Calculated properties

Compound, Symmetry, System, Functional, Remark, Result
gas-phase dissociative electron attachment e⁻ + Mo(NtBu)2Me2 → Mo(NtBu)Me2 + NtBu⁻, -, -, r2SCAN-D4//ωB97X-D3(BJ), not checked against measurements; the double hybrid and the other functionals disagree, 0 K thermochemical threshold energy 4.79 eV
H interstitial near the amorphous Al2O3/amorphous InGaZnO4 interface, -, "d = 0.4 Å from interface 2 into a-InGaZnO4, bonding: 1 O (q = +1), 1 In (q = -1)", HISS, one site in one model; one charge is only metastable; the glass itself may hold the carrier; its depth differs with its charge; the same calculation in HSE06 missed its lab check, +1/-1 CTL referenced to the VBM of amorphous InGaZnO4 4.13 eV
Sc-rich (1 0 0) antiphase boundary with displacement vector 1/2[1 -1 1] in CsCl-type ScAl, -, -, r2SCAN meta-GGA, not checked against measurements, "APB formation energy per unit area, elemental Al as the reservoir 1.254 J/m2"
bare Ru(0001), -, "reaction [C5H7O2]* + Ru(tmm)(CO)3 → [C5H7O2]Ru(tmm)(CO)2* + CO (Ru(tmm)(CO)3 = tricarbonyl(trimethylenemethane)ruthenium) at a full inhibitor layer of acetylacetone (enol) (bound by Hacac → C5H7O2* + ½ H2; 2.5 per nm²), 1.57 nm² cell", r2SCAN+rVV10, not checked against measurements, "saddle-point energy relative to the isolated reactants 1.06 eV; ETS − EIS, with the adsorbed state as initial state (IS) 1.67 eV; reaction energy to the adsorbed products, relative to the separated reactants 0.83 eV; ΔEr for non-interacting reactants going to non-interacting products 1.05 eV"
B4 zinc oxide, -, "Si_Zn–V_Zn center, charge +1, spin 1/2, about C1 symmetry, nucleus: Zn with 4 O at 1.94 to 2.00 Å, 2.0 Å from the atom with the most spin, the lower in isotropic coupling's size of 2 such", HSE06 hybrid DFT, the isotropic part lacks core polarization, a_iso(⁶⁷Zn) -17.7 MHz; ⁶⁷Zn anisotropic hyperfine constant b (A∥ = a + 2b) -1.63 MHz
"dried amorphous SiO2, with strained, exposed Si and 1.4 free OH per nm²", -, "F atom (in C5HF6O2; bonded to C; one of 6 alike) of reacted hexafluoroacetylacetone (enol) (split into C5HF6O2 (on Si) and H (on O)), coverage 0.69 per nm²", r2SCAN+rVV10, "one small patch, and a learned potential made the glass; the surface is metastable, as it has a lower form; other products may be lower", d(F–C) 1.34 angstrom; perpendicular height above the outermost heavy atom of the adsorbate-free substrate 2.1 angstrom
[Ni(C2H3N)(H2O)5]2+ in water, -, "octahedral, triplet, ligand bound by 1 N; ligand, in any protonation state: acetonitrile", B3LYP-D4/C-PCM with no outer waters, -, O–H distance for the bond involving the most positive hydrogen atom 0.971 angstrom; zero-point energy 448.6 kJ mol⁻¹; number of atoms directly bonded to the nickel atom 6
boron-doped wurtzite Al0.67Sc0.33N (8.33% of cation sites), -, "(0001)-oriented film at -2% biaxial strain, single Al28Sc16B4N48 special quasirandom structure", DFT (PBEsol), not checked against measurements, piezoelectrically stiffened longitudinal sound velocity along the c axis 8.16 km/s
hexagonal silicon carbide, No. 186, "Sc_Si at a single Shockley stacking fault (1SSF) of type (3,1) on (0001), 4H polytype, Zhdanov symbol read towards the Si-terminated face, charge state q = -1", HSE06 on r2SCAN geometries (VASP), not checked against measurements; uncertain by about 0.005 eV from the potential step across the fault, energy change on moving the guest from a bulk cubic site on its lower-energy side of the polar fault to the site nearest the fault plane (negative if bound) 0.219 eV; energy change on moving the guest from a bulk cubic site on its lower-energy side of the polar fault to the lowest-energy site near the fault (negative if bound) -0.053 eV
a-InGaZnO4 obtained at a quenching rate of 270 K ps⁻¹, -, "O atom (bonded to 4 In at 2.07 to 2.28 Å), no defects, quench #7", HSE06 on r2SCAN geometries, such values missed their lab check; a learned potential made the glass, nuclear quadrupole coupling constant C_Q of ¹⁷O 2.84 MHz
otherwise H-covered Si(001)-2×1, -, "gain peak (mostly the symmetric Ge-H stretch of GeH3 bonded to Ge) in the infrared difference spectrum (after less before, reacting groups only, field normal to the surface, 20 cm-1 line width) of the step GeH4(g) → GeH3* + H* (at the two atoms of one dimer (bare Si and bare Ge)), 2.4 nm² cell", r2SCAN+rVV10, "not checked against measurements; this method's intensities are noisy on Si and Ge, and weak ones by twofold or more; the product may have lower forms", height-matched single-line IR intensity gained per simulation cell 30 km/mol
reaction Mo(CH2CHCH2)Cp(CO)* → Mo(CH2CHCH2)(Cp)* + CO* on Mo(111), -, -, harmonic transition-state theory on optB88-vdW//rev-vdW-DF2, the same calculation in rev-vdW-DF2 missed its lab check on barriers, log10(kf/s⁻¹) at 200 °C 12.8; log10(kf/s⁻¹) at 300 °C 12.8; log10(kf/s⁻¹) at 400 °C 12.8
O vacancy that has trapped two H in amorphous In–Zn oxide of composition In:Zn = 1:3, -, averaged over sites, HSE06 hybrid DFT, a learned potential made the glass; not checked against measurements; in r2SCAN it would probably ionise first at some sites; a larger cell would probably lower r2SCAN's barrier at some sites, lowest energy barrier for converting two metal-bonded hydrogen atoms into one metal-bonded hydrogen and a hydroxyl group in a single hop (charge state 0) 1.29 eV
baddeleyite-type hafnium oxide, -, "Cr_Hf center, charge -1, spin 3/2, about C1 symmetry, nucleus: O with 1 Cr at 2.04 Å and 2 Hf at 2.05 to 2.12 Å, 2.04 Å from the atom with the most spin", HSE06 hybrid DFT, -, ¹⁷O Fermi contact term 3.77 MHz; A_dip(¹⁷O) (A∥ = A_iso + 2A_dip) 1.28 MHz; e²qQ/h for ¹⁷O -2.67 MHz; electric field gradient asymmetry parameter 0.45; spin density integrated over the atom's Voronoi cell 0.011 electrons; l = 0 projected spin population in the atom's PAW sphere -0.002 electrons
[Fe(C3H5NO2S)(H2O)3]⁺ cation in water, -, "octahedral, sextet, ligand bound by 1 amine N, 1 carboxyl O and 1 thiol S; ligand, in any protonation state: L-cysteinate", B3LYP-D4/C-PCM with no outer waters, "a ligand is largely a radical, so the oxidation state is only formal", max. harmonic vib. freq. 3818 cm⁻¹
gas-phase formation of SnCl3I and SiH2ClI from SnCl4 and SiH2I2 via ligand exchange, -, -, ωB97X-D3(BJ), -, d(Sn–I) of the new bond in the first product 2.59 angstrom; first-product Mayer bond order for the newly created Sn–I bond 1.11; partial atomic charge (Hirshfeld) on Sn in product 1 0.49 e; new Si–Cl bond length in the second product 2.04 angstrom; MBO of the newly formed Si–Cl bond in product 2 1.18; q_Hirshfeld(Si) in product 2 0.30 e
surface reaction Ir(CH2CHCH2)(CH2CHCH)_ads → Ir(CH2CHCH2)_ads + CH2CHCH_ads at the Al/Ir-terminated (110) surface of IrAl, -, -, optB88-vdW//rev-vdW-DF2, the same calculation in rev-vdW-DF2 missed its lab check, transition-state energy relative to the adsorbed reactant 1.17 eV
[AuBr2(H2O)2]⁺ cation in water, -, "square-planar geometry, singlet state", B3LYP-D4/C-PCM with 12 explicit outer waters, -, mean bond length ⟨Au–Br⟩ 2.427 angstrom; mean bond length ⟨Au–Ow⟩ 2.068 angstrom; count of donated hydrogen bonds to outer-sphere water 4; nHB accepted from outer-shell waters 1
the gas-phase reaction SnCl(OH)3 → Sn(OH)3 + Cl, -, -, PBE0-D3(BJ), -, "d_reactant(Sn-Cl), leaving ligand 2.307 angstrom; summed Wiberg-Mayer bond order to the departing ligand 0.82; relaxed force constant of the bond that breaks 214 N/m; net charge on the dissociating ligand in the undissociated reactant from Bader analysis -0.57 e; De (frozen fragment geometries) 376 kJ mol⁻¹"
SiO2 on (001)-oriented Si (structure model 3), -, "Si dangling bond (backed by three Si, a centre of the Pb family) with added Cl near the interface, depth in Si = 0.9 Å, relative to interface 1", HISS, one site in one model; shallow levels aren't counted; a lower structure may be missing, single stable charge state over the full range of EF in the Si gap 0.00 e
amorphous-phase Ga2O3, -, "O atom (of a hydroxyl; neighbours Ga at 1.89 Å (which has 4 O), Ga at 1.95 Å (5 O); H at 0.974 Å; 0.97 Å from the defect) at interstitial H (charge -1; as a hydroxyl; nearest metals Ga at 2.5 Å, Ga at 2.5 Å, Ga at 2.6 Å, Ga at 2.7 Å and Ga at 2.7 Å)", HSE06 ΔSCF on r2SCAN geometries, "a learned potential made the glass; metals trap two of the electrons, and in HSE06 such forms are almost never as stable as charge +1; includes a lasting rearrangement of the glass; without the cell's charged background, about 0.2 eV higher per unit of positive charge", ΔEB(O 1s) with respect to the pristine-film O average 1.95 eV
"NH2/NH-terminated amorphous Si3N4 (4.3 NH2/nm², 4.3 NH/nm²)", -, "MoF6 adsorbed on a full inhibitor layer of acetic acid (bound by AcOH + NH2* → C2H3O2* + NH3; 4.3 per nm²), surface cell area 1.16 nm², p = 10 Pa", transition-state theory on HSE06-D3(BJ)//r2SCAN+rVV10, not checked against measurements; its electronic state is in doubt; one patch of a glass that a learned potential made; the slab has a lower form; with estimated vibrations, "lg θeq for molecular adsorption at 400 °C, with no reactions considered -9.9"
amorphous In-Ga-Zn-O (In:Ga:Zn = 5:1:6), -, "O atom (neighbours Zn at 2.00 Å (which has 4 O), In at 2.10 Å (5 O), In at 2.11 Å (6 O), Zn at 2.13 Å (4 O); 2.59 Å from the defect) at an O vacancy (charge 0; the missing O was bonded to 2 In and 2 Zn; nearest metals In at 1.4 Å, Zn at 2.2 Å, Zn at 2.6 Å, Zn at 2.6 Å and In at 2.7 Å), smeared by 1 eV, energy axis anchored to the peak position measured for ZnO", LAK with a full core hole on r2SCAN geometries, such values missed their lab check; a learned potential made the glass, "O K-edge absorption onset at a cross section of 0.25 Mb 531.40 eV; E_centroid (O K-edge XAS, 528–548 eV) 538.69 eV; O K-edge XANES peak energy (peak 1 of 3) 534.1 eV; energy position of oxygen K-edge XANES peak 2 of 3 539.0 eV; photon energy at the 3rd of 3 O K-edge absorption maxima 545.9 eV"
bare anatase TiO2(101), -, "reaction Ti* + 2 Al(CH3)3(g) → [2 Al in Ti's place, with 2 CH3 adsorbed]* + Ti(CH3)4(g) at a top Ti atom (originally bonded to 5 O), 1.55 nm² cell", r2SCAN+rVV10, not checked against measurements; a state may be metastable, reaction energy for the conversion step -1.47 eV